Computed values

When the lithium zinc aluminum fluoride LiZnAlF<sub>6</sub> [No. 3] is calculated with r²SCAN, the theoretical density is 3.96 g cm⁻³, the formation energy with respect to competing phases is 25 meV atom⁻¹ and the E<sub>coh</sub> is 4.60 eV/atom.
We ran PBEsol interface lineup with HSE06 oxide band edges on TiC/1.8 nm HfO<sub>2</sub>/0.4 nm SiO<sub>2</sub> (cap plane: 1 Al, O plane: 2 N, contact plane: 4 Al) and found that its effective work function φ<sub>eff</sub> is 4.52 eV.
We ran r²SCAN on the scandium gallium telluride ScGaTe<sub>3</sub> [No. 193] and found that its cell volume per atom is 37.1 Å³/atom.
We ran r²SCAN on TbNiGa<sub>2</sub> intermetallic [No. 63] and found that its heat of formation is -0.70 eV/atom.